First-principles data

Formula  Symmetry  Theory  Calculated VBM–CBM gap [eV]
Hf3SiO  #63  AM05  0.00